DFT results

## YScAgCu [F$\bar{4}$3m, No. 216], (110) surface, slab thickness = 9.7 Å
SevenNet-l3i5 (machine-learned potential) results
surface energy σ: 0.7 J m⁻²

## FeCo$_5$ [Cmmm, No. 65], (010) surface, slab thickness = 10.5 Å
DFT-PBEsol results
surface energy σ: 3.0 J m⁻²

## TiMn$_2$O$_6$ [P$\bar{3}$1m, No. 162], (10$\bar{1}$0) surface, slab thickness = 4.1 Å
PET-OMat-S (machine-learned potential) results
remark: not the ground state
surface energy σ: 1.8 J m⁻²

## Hf$_4$AuGeN$_2$ [P$\bar{6}$m2, No. 187], (11$\bar{2}$0) surface, slab thickness = 6.4 Å
DFT (LDA) results
remark: doubtful: it includes the strain energy of another functional's geometry
surface energy σ: 2.3 J m⁻²

## SrCaMgAsSb [Cmc2$_1$, No. 36], (100) surface, slab thickness = 4.5 Å
DFT (r2SCAN) results
surface energy σ: 0.8 J m⁻²

## ZrTa5Mo6 [Immm], (001) surface, 20.4 Å film
PET-OMat-S (machine-learned potential) results
surface energy σ: 2.6 J m⁻²

## YCo$_2$In [Pmma, No. 51], (001) surface, slab thickness = 7.1 Å
DFT (r2SCAN) results
remark: doubtful
surface energy σ: 0.8 J m⁻²

## AlSnS$_2$ [I4/mcm, No. 140], (100) surface, slab thickness = 3.9 Å
PET-OMat-S (machine-learned potential) results
surface energy σ: 0.2 J m⁻²

## V8Cr [I4/mmm], (100) surface, 13.3 Å film
DFT (LDA) results
remark: doubtful: it includes the strain energy of another functional's geometry
surface energy σ: 2.9 J m⁻²

## Cu$_2$InSn [Pmmn, No. 59], (001) surface, slab thickness = 14.3 Å
r²SCAN+D3(BJ) results
surface energy σ: 1.2 J m⁻²

## InAl3AsSb3 [Cm], (010) surface, 6.5 Å film
PET-OMAD-S (machine-learned potential) results
surface energy σ: 0.6 J m⁻²

## CrAu8Ag2 [P-1], (001) surface, 7.6 Å film
HISS results
remark: not the ground state; doubtful: it includes the strain energy of another functional's geometry
surface energy σ: 1.1 J m⁻²

## NbIr [Pmma, No. 51], (100) surface, slab thickness = 20.5 Å
PET-OMAD-S (machine-learned potential) results
surface energy σ: 2.4 J m⁻²

## Ti$_4$SiC$_2$S [P$\bar{6}$m2, No. 187], (11$\bar{2}$0) surface, slab thickness = 6.2 Å
DFT (r2SCAN) results
surface energy σ: 2.4 J m⁻²

## Mg$_2$RuH$_6$ [Fm$\bar{3}$m, No. 225], (111) surface, slab thickness = 15.2 Å
DFT (r2SCAN) results
surface energy σ: 0.5 J m⁻²

## BaAgZn$_2$ [R$\bar{3}$m, No. 166], (11$\bar{2}$0) surface, slab thickness = 4.5 Å
DFT (r2SCAN) results
surface energy σ: 0.7 J m⁻²